1. NiPdCoSi6 (P3m1, #156): SCAN density of states within about 0.2 eV of the Fermi level 0.176 states/eV per atom
2. Ba2Pd6SiAs (R-3m): DFT-HSE06 density of states within about 0.2 eV of the Fermi level 0.371 states/eV per atom, shear modulus (Hill average) 24.15 GPa, Young's modulus (Hill average) 66.45 GPa, elastic constant C11 133.9 GPa, elastic constant C12 70.73 GPa, elastic constant C13 68.31 GPa
3. Ru8Co (I4/mmm, #139): DFT-r2SCAN density of states within about 0.2 eV of the Fermi level 1.094 states/eV per atom, shear modulus (Hill average) 195.6 GPa, Young's modulus (Hill average) 489.1 GPa, elastic constant C11 620.6 GPa, elastic constant C12 121.6 GPa, elastic constant C13 235.8 GPa
4. MoWCoAl6 (P2): DFT-PBEsol density of states within about 0.2 eV of the Fermi level 0.529 states/eV per atom
5. IrMo3Ta4 (Pmmm, #47): DFT (LDA) density of states within about 0.2 eV of the Fermi level 0.561 states/eV per atom
6. PbBa (P-1, #2): DFT-PBEsol (remark: doubtful: it relaxed to a cell whose proportions differ from the given one's by over 8%) density of states within about 0.2 eV of the Fermi level 0.466 states/eV per atom, shear modulus (Hill average) 17.09 GPa, Young's modulus (Hill average) 42.60 GPa, Poisson's ratio (Hill average) 0.246, longitudinal speed of sound in a polycrystal 2.542 km/s, transverse speed of sound in a polycrystal 1.474 km/s
7. ZrLuSi2 (Amm2, #38): DFT-PBEsol density of states within about 0.2 eV of the Fermi level 0.415 states/eV per atom, mean Fermi velocity 4.040 10⁵ m/s, shear modulus (Hill average) 82.08 GPa, Young's modulus (Hill average) 202.2 GPa, Poisson's ratio (Hill average) 0.232, longitudinal speed of sound in a polycrystal 5.650 km/s
8. CdSbAs (P3m1, #156): DFT (LDA) density of states within about 0.2 eV of the Fermi level 0.365 states/eV per atom, shear modulus (Hill average) 30.41 GPa, Young's modulus (Hill average) 79.84 GPa, elastic constant C11 113.6 GPa, elastic constant C12 38.75 GPa, elastic constant C13 60.42 GPa
9. Ir2Mo (P6/mmm, #191): TPSS density of states within about 0.2 eV of the Fermi level 0.960 states/eV per atom, mean Fermi velocity 5.176 10⁵ m/s
10. PtTi2Hf (Ama2, #40): r²SCAN+rVV10 density of states within about 0.2 eV of the Fermi level 1.150 states/eV per atom
11. FeRhCaAsP (Imm2, #44), +0.75% [010]/[001] shear strain: DFT (LDA) (remark: doubtful: it relaxed to a cell whose proportions differ from the given one's by over 8%) density of states within about 0.2 eV of the Fermi level 0.474 states/eV per atom, energy relative to the unstrained cell 0.178 meV/atom, shear stress 0.501 GPa
12. VHfS2Se2 (P-3m1, #164): DFT (LDA) density of states within about 0.2 eV of the Fermi level 0.437 states/eV per atom, spin polarisation near the Fermi level 3.98 %, largest spin moment on one atom 0.486 μB
13. Ti3Ge (Pm-3n, #223): DFT-PBEsol density of states within about 0.2 eV of the Fermi level 1.496 states/eV per atom
14. Heusler Co2MnSi (Fm-3m, #225), ε_biax = +1.6% in the (001) plane: DFT (LDA) density of states within about 0.2 eV of the Fermi level 0.367 states/eV per atom, mean Fermi velocity 4.401 10⁵ m/s, spin polarisation near the Fermi level 58.97 %, largest spin moment on one atom 2.766 μB, energy relative to the unstrained cell 5.220 meV/atom, mean in-plane stress, positive in tension 5.122 GPa [experiment: unstrained Co2MnSi (L21, Fm-3m): ordered moment = 3.6 μB (for Mn)]
15. Al5Cu (P-3m1, #164): DFT-r2SCAN density of states within about 0.2 eV of the Fermi level 0.385 states/eV per atom
16. Ta2W6NbCr (Amm2): r²SCAN+rVV10 density of states within about 0.2 eV of the Fermi level 0.438 states/eV per atom